Calculated properties

| Formula | Space group | Case | Method | Remark | Result |
|---|---|---|---|---|---|
| CrTeSe | No. 12 | - | r²SCAN+rVV10 | - | magnitude of ms(Cr) with SOC 2.77 Bohr magnetons; magnitude of ms(Te) with SOC 0.21 Bohr magnetons; magnitude of ms(Se) with SOC 0.17 Bohr magnetons; total spin magnetic moment with spin-orbit coupling 2.47 μB per formula unit |
| Sr2GeO4 | No. 70 | oxygen monovacancy (VO), under the most favorable growth conditions for the defect | r²SCAN with HSE06 band edges | further charges may be stable | formation energy (charge +2, Fermi level at VBM) -4.14 eV; formation energy (charge +1, Fermi level at VBM) -1.54 eV; formation energy (charge 0, Fermi level at VBM) 0.82 eV |
| InAl2P3 | Cc | P on In's site | r²SCAN with HSE06 band edges | further charges may be stable | zero-phonon line for electron capture in charge state +2 1.29 eV; reorganisation energy λ for electron capture by a centre of charge +2 0.36 eV; mean phonon energy of the q → q − 1 electron-capture transition with q = +2 36 meV; Huang–Rhys factor S (lower bound, electron capture, q = +2) 10.0; classical ΔEb for nonradiative electron capture at charge +2 0.60 eV; PL band maximum ħω_max for radiative capture of a CBM electron in charge state +2 0.93 eV |
| Ba2CaF6 | Immm | (110) surface, ending in F over 2 F, from the bulk band edges | hybrid DFT (HSE06) | - | E_vac − E_CBM 0.13 eV |
| 4H-SiC | - | carbon-carbon pair (CSi–CSi) | hybrid DFT (HSE06) | - | charge-state transition level (2+/+) referenced to the VBM 0.16 eV; charge-state transition level (2+/+) under the CBM 2.98 eV; charge-state transition level (+/0) referenced to the VBM 0.23 eV; charge-state transition level (+/0) under the CBM 2.91 eV |
| Ba3Ca2Si2N6 | No. 15 | neutral barium monovacancy (VBa), 8f site at (0.06, 0.24, 0.99), Ba-rich conditions | DFT (r2SCAN) | - | formation energy without structural relaxation 5.64 eV; change in total magnetic moment 2 Bohr magnetons |
| RbCd(CO3)F | P-6m2 | (0001) surface, ending in half a plane of RbF over CdCO3, from the bulk band edges | DFT (r2SCAN) | - | ionization potential (IP) 4.94 eV |
| (1 1 0) NiScON surface | No. 123 | top layer NiScON, then NiScON, from the bulk band edges | hybrid DFT (HSE06) | - | ionization potential (IP) 4.23 eV |